Simulation summary

According to r2SCAN+U, Fe9F31 (space group Amm2) has a maximum on-site magnetic moment of 4.09 μ_B and a J_s of 0.00 T.
According to r2SCAN+rVV10, Hg4Po3Te(1 0 0) (space group P-43m) (another cut) has a surface energy per unit area of 0.84 J/m2.
According to r2SCAN meta-GGA, LaNi8 (space group R-3m) has a maximum on-site magnetic moment of 1.04 μ_B, a J_s of 0.41 T, a magnitude of the spin polarization at the Fermi level of 70 % and an energy change from FM to the most stable non-FM ordering of 51 meV per magnetic atom.
According to r2SCAN meta-GGA, Zr4IrSi4 (space group C2/m) has an enthalpy of formation of -1.05 eV atom⁻¹.
At the r2SCAN+rVV10 level, Li5MgSbTe2 (space group P-3m1) shows a shear modulus μ of 22 GPa and an E-modulus of 54 GPa.
According to r2SCAN meta-GGA, K4Ag3NiTe4 (space group P-42m) has an enthalpy of formation of -0.65 eV atom⁻¹.
At the r2SCAN meta-GGA level, MgCrS2 (space group C2/c) shows a density of 3.37 g/cm³, an energy above the lowest-energy combination of other phases of 74 meV atom⁻¹ and an atomization energy per atom of 3.99 eV atom⁻¹.
According to r2SCAN meta-GGA, the (110) surface of Al11As7Te6 (space group F-43m) has an ionisation energy of 5.13 eV.
According to r2SCAN+rVV10, ScInHfS5 (space group R3m) has a cell volume per atom of 23.0 Å³ per atom.
At the PBEsol+DMFT at 600 K with a fixed double counting level, ThFe2GaC (space group Cmcm) (double counting: fixed, bands: pbesol, kelvin: 600) shows a minimum of the magnetic-ion character at the VBM and at the CBM (DMFT, 0 if gapless or if the gap is set by a wide band) of 0.00 %.
According to r2SCAN+U, Mn2F5 (space group P-1) has a density of 3.65 g/cm³ and an energy above the lowest-energy combination of other phases of -5 meV atom⁻¹. Experimentally, Mn2F5 (phase not stated) has a density of 3.93 g/cm³ (powder, X-ray density from the cell, X-ray diffraction).
At the r2SCAN meta-GGA level, TiTaNb2C4 (space group R-3m) shows a B_0 of 305 GPa.